When Pd<sub>2</sub>Ni<sub>5</sub> (space group C2/m, monoclinic) is calculated with MEAM (force field), the lowest zone-center optical phonon frequency (negative if imaginary) is 109.8 1/cm. When VPtNi (space group Imm2) is calculated with DFT (PBE), the lowest zone-center optical phonon frequency (negative if imaginary) is 144.6 1/cm. When W<sub>2</sub>MoS<sub>4</sub>Se<sub>2</sub> (space group Cm, monoclinic) is calculated with PET-OMat-S+D3(BJ) (machine-learned potential), the lowest zone-center optical phonon frequency (negative if imaginary) is 103.1 1/cm. When Pt<sub>2</sub>STe (space group P2<sub>1</sub>/m, monoclinic) is calculated with PET-OMAD-S (machine-learned potential), the lowest zone-center optical phonon frequency (negative if imaginary) is 67.28 1/cm. When CsSrCl<sub>3</sub> (space group Cmcm, orthorhombic) is calculated with DFT (PBEsol), the lowest zone-center optical phonon frequency (negative if imaginary) is 36.87 1/cm. We ran PET-OMat-S+D3(BJ) (machine-learned potential) on InGa<sub>5</sub>Se<sub>6</sub> (space group Cm, monoclinic) and found that its lowest zone-center optical phonon frequency (negative if imaginary) is 47.42 1/cm. When Pt<sub>3</sub>In<sub>5</sub>Ga (space group I-4m2, tetragonal) is calculated with DFT (PBE), the lowest zone-center optical phonon frequency (negative if imaginary) is 46.12 1/cm. We ran PET-OMAD-S (machine-learned potential) on ZrMoN<sub>2</sub> (space group P-6m2, hexagonal) and found that its lowest zone-center optical phonon frequency (negative if imaginary) is 176.9 1/cm.